KBaBiUO<sub>7</sub> (Imma), temperature: 900, carriers: electrons, doping: 19 by r²SCAN → thermoelectric power factor (PF) anisotropy ratio, best/worst axis, with electron doping optimised for the best axis (AMSET, T = 900 K) 95.9, peak n-type ZT at 900 K with an assumed lattice thermal conductivity 0.22, electron deformation potential 3.4 eV, ε<sub>∞</sub> (AMSET input) 4.4, static dielectric constant used in AMSET 15.3, polar phonon effective energy ħω_eff 44 meV